[PET-OMat-S (machine-learned potential)] Zr₂PtSi₂ [Immm], neutral antisite platinum on the silicon sublattice, supercell size: 35 atoms, reference: pure elements: defect formation energy = 0.57 eV
[PBEsol] BaMg₃Ga₂ [P1̄], neutral magnesium vacancy defect (next to 3 Ga and 6 Mg), supercell size: 36 atoms, reference: pure elements: defect formation energy = 1.25 eV
[PBEsol] Zr6FeSn2 [P-62m], neutral Zr interstitial, 27-atom cell, from the pure elements: defect formation energy = 3.40 eV
[r2SCAN] Ca3Pt3Cu [Cmcm], neutral C interstitial, 42-atom cell, from the pure elements: defect formation energy = 1.87 eV
[PET-OMat-S (machine-learned potential)] Cu₁₄AlSn [Amm2], neutral interstitial boron atom, supercell size: 48 atoms, reference: pure elements: defect formation energy = 1.56 eV
[HSE06] CoNi₃Cu₂Al₆ [Amm2], neutral antisite aluminum on the nickel sublattice (site 1 of 3), supercell size: 24 atoms, reference: pure elements (remark: doubtful: it includes the strain energy of another functional's geometry): defect formation energy = 1.18 eV
[SCAN+rVV10] Ti3TaRu4 [P4/mmm], neutral Ta vacancy, 32-atom cell, from the pure elements (remark: doubtful: it includes the strain energy of another functional's geometry): defect formation energy = 2.20 eV
[SevenNet-l3i5 (machine-learned potential)] ordered Ge₀.₀₆₂₅Si₀.₉₃₇₅ [Pmm2], neutral silicon vacancy defect (site 10 of 11), 32-atom supercell, Ge-rich conditions: defect formation energy = 2.41 eV
[HSE06] Ba₂Cu₄SnSb₃ [P4̄m2], neutral interstitial boron atom, supercell size: 30 atoms, reference: pure elements (remark: doubtful: it includes the strain energy of another functional's geometry): defect formation energy = 2.64 eV
[PET-MAD-S 1.6 (machine-learned potential)] Y₆As₃TeS₂ [C2/m], neutral arsenic vacancy defect (site 2 of 2), supercell size: 36 atoms, reference: pure elements: defect formation energy = 3.90 eV
[r2SCAN] InGaSSe [Pmn21], neutral S vacancy, 32-atom cell, from the pure elements (remark: doubtful: it includes the strain energy of another functional's geometry): defect formation energy = 2.48 eV
[SevenNet-l3i5 (machine-learned potential)] Nb₂CrMn [Fm3̄m], neutral antisite niobium on the chromium sublattice, supercell size: 32 atoms, reference: pure elements: defect formation energy = 0.44 eV
[r2SCAN+SOC] TaPd₇ [C2/m], neutral palladium vacancy defect (next to 8 Pd and 4 Ta), 32-atom supercell, Pd-rich conditions (remark: doubtful: it includes the strain energy of another functional's geometry): defect formation energy = 1.70 eV
[HSE06+D3(BJ)] ZrSnS₃Te [P3m1], neutral sulfur vacancy defect (site 2 of 3), supercell size: 24 atoms, reference: pure elements (remark: doubtful: it includes the strain energy of another functional's geometry): defect formation energy = 2.19 eV
[HSE06] TiSn₂PtSe₈ [P1], neutral selenium vacancy defect (site 3 of 8), supercell size: 24 atoms, reference: pure elements (remark: doubtful: it includes the strain energy of another functional's geometry): defect formation energy = 0.95 eV
[r2SCAN] MgScAu4Al2 [R-3m], neutral Au vacancy (next to 4 Al, 6 Au, 1 Mg and 3 Sc), 32-atom cell, from the pure elements: defect formation energy = 0.78 eV
[PET-OMat-S (machine-learned potential)] Ti₃InN₂ [P6₃/mmc], neutral titanium vacancy defect (6-fold site), supercell size: 48 atoms, reference: pure elements: defect formation energy = 3.42 eV
[PBEsol] TiV2Sb [P42/mmc], neutral V-on-Ti antisite, 32-atom cell, from the pure elements: defect formation energy = 0.15 eV
[r2SCAN] ordered In₀.₈Ga₀.₂N [Imm2], neutral native indium interstitial, supercell size: 30 atoms, reference: pure elements: defect formation energy = 5.70 eV
[PET-OMAD-S (machine-learned potential)] CaAuZn2Ge [I4mm], neutral Au vacancy, 25-atom cell, from the pure elements: defect formation energy = 1.68 eV
[MACE-MPA-0 (machine-learned potential)] Y3IrPd2Al3 [P31m], neutral Al-on-Y antisite, 27-atom cell, from the pure elements: defect formation energy = 1.08 eV
[HSE06] In2PbF4, neutral Pb vacancy in a sheet, 28-atom cell, from the pure elements (remark: doubtful: it includes the strain energy of another functional's geometry): defect formation energy = 2.86 eV
[r2SCAN+D3(BJ)+SOC] Sc₄AuZnGa₂ [R3̄m], neutral gallium vacancy defect, supercell size: 32 atoms, reference: pure elements: defect formation energy = 2.08 eV
[r2SCAN] SrIrNiZn [R3m], neutral native nickel interstitial, supercell size: 32 atoms, reference: pure elements: defect formation energy = 1.45 eV